Computed values

1. bare Ru(0001) surface, C atom (in C6H7; bonded to 3 H and C) of reacted Pt(MeCp)Me3 (split into C2H6Pt (on Ru), C6H7 (on Ru) and CH3 (on Ru)), coverage 0.99 per nm²: PBEsol ΔSCF on r2SCAN+rVV10 geometries (remark: its lab check passed, but had no case like this; other products may be lower) C 1s core-electron binding energy (CEBE) from E_F on a scale anchored to one measured line 284.36 eV